{"formula": "C22H24CuN6O10", "sg": "P-1, #2", "xc": "HSE06 hybrid DFT", "maximum absolute site-projected moment within Cu spheres [μ_B]": 0.75}